First-principles data

crystal	space group	functional	result
Ga4P2AsSb	#156	GFN1-xTB (tight binding)	shear modulus (Hill average) 27.67 GPa; Young's modulus (Hill average) 72.31 GPa; elastic constant C11 99.97 GPa; elastic constant C12 49.94 GPa; elastic constant C13 32.41 GPa; elastic constant C33 132.3 GPa
TaNb5Mo6	Immm	SevenNet-0 (machine-learned potential)	shear modulus (Hill average) 36.54 GPa; Young's modulus (Hill average) 104.0 GPa; Poisson's ratio (Hill average) 0.423; longitudinal speed of sound in a polycrystal 5.261 km/s; transverse speed of sound in a polycrystal 1.917 km/s; elastic Debye temperature 252.1 K